DFT results

Q: What does r²SCAN+D3(BJ) give for In substituting for Zr (In_Zr) in trigonal PtS6SnZr in P3m1, no. 156 (1 in 4)?
A: The lattice parameter a is 3.633 Å, the c-axis lattice parameter is 16.51 Å, the average of the 6 shortest interatomic distances from the doping site is 2.605 Å and the ΔV/V (per-atom volumes) is -1.847 %.

Q: What does DFT (r2SCAN) give for Nb4IrPd3Si4 in Pm?
A: The lattice parameter a is 6.448 Å, the lattice parameter b is 3.773 Å and the c-axis lattice parameter is 7.392 Å.